| formula | space group | system | functional | remark | formation energy [eV/atom] |
|---|---|---|---|---|---|
| Sc2PtSn intermetallic | P2_1/m | - | r²SCAN | - | -1.06 |
| ordered Al0.75Ga0.25P0.25As0.5Sb0.25 | P1 | - | HSE | - | -0.50 |
| Ag2S2SiTe2Zn | Fmm2 | - | GGA-PBEsol | - | -0.24 |
| Sn3S4Se2 | R3 | sheet, 1 layer | rVV10 | - | -0.33 |
| NO3Sc3 | P2_1/m | - | MACE-MPA-0 (machine-learned potential) | - | -3.12 |
| ordered Ta0.25Nb0.75NiPt | Pmm2 | - | SevenNet-l3i5 (machine-learned potential) | - | -0.52 |
| Ag3Au3GaIn2Y3 | Imm2 | - | r²SCAN | - | -0.58 |
| ScZr2Al intermetallic | P4/mmm | - | optPBE-vdW | doubtful: it includes the strain energy of another functional's geometry | -0.29 |
| Ga2GeO5 | Pnnm | - | optB86b-vdW | doubtful: it includes the strain energy of another functional's geometry | -1.94 |
| Ta2RuCo2Ni3 intermetallic | Amm2 | - | N12 | doubtful | -0.30 |
| Cd2Ge2PAs3 | C2 | - | PET-MAD-S 1.6+D3(BJ) (machine-learned potential) | - | -0.14 |
| C2LaMo4PrSi4 | I4/mmm | - | PET-OMat-S (machine-learned potential) | - | -0.48 |
| BaGeO4Sr | P2_1/m | - | MACE-MPA-0 (machine-learned potential) | - | -2.60 |
| Au2Ag7Ga2 intermetallic | C2/m | - | r2SCAN+SOC | doubtful: it includes the strain energy of another functional's geometry | -0.02 |
| Y4Ni2Ru2Ga intermetallic | Cm | - | HSE | doubtful: it includes the strain energy of another functional's geometry | -0.51 |
| MgBeGe2P4 | I-4 | - | r²SCAN | - | -0.32 |